Task: estimate the r2SCAN+rVV10 with HSE06 band edges result for the trigonal Ti₆O(0001)/hexagonal MoSe₂(0001) interface (remark: this method failed a lab check: a barrier's change between two metals on one substrate).
Answer: n-SBH 0.577 eV and p-SBH 0.824 eV